Computed values

PbSi₅ (Imm2) was studied in DFT-r2SCAN (remark: without LO-TO splitting), where its highest-frequency Γ mode without LO–TO splitting equals 501 1/cm.
Zr5Mo (C2/m) was studied in DFT-r2SCAN (remark: without LO-TO splitting), where its highest-frequency Γ mode without LO–TO splitting equals 196 1/cm.
Ge₃C (P3̄m1) (on the lattice of Si3C) was studied in PET-OMAD-S (machine-learned potential) (remark: without LO-TO splitting), where its highest-frequency Γ mode without LO–TO splitting equals 711 1/cm.
Within DFT-PBEsol, Cu₂CdSnSeTe₃ (Cm) (-3% uniaxial strain along [010]) (remark: without LO-TO splitting) is found to have a highest-frequency Γ mode without LO–TO splitting of 202 1/cm.